Computed values

We ran DFT-PBE on Ba2SnPbAs2I2 in Pmm2 (1 + 1 superlattice) and found that its mean distance from Sn to its 2 nearest neighbours is 2.774 Å.